| Crystal | Case | Method | Remark | Lowest removal energy found among the sites, with any ligands supplied by the surface [eV] |
|---|---|---|---|---|
| Ge(100)-(2×1) surface with every dimer terminated by one H per atom, loaded with 2.3 HF/nm² | removal of one surface atom as GeF2(g), 1.28 nm² surface cell | r2SCAN+rVV10 | not checked against measurements; a rebuilt layer, which a real surface needn't reach; an upper bound | 1.46 |
| initially bare Si(100), with buckled dimers (p(2×2)), after adsorbing 6.8 I per nm² | removal of one surface atom as SiI(g), 1.18 nm² cell | HSE06//r2SCAN+rVV10 | not checked against measurements; an upper bound | 5.12 |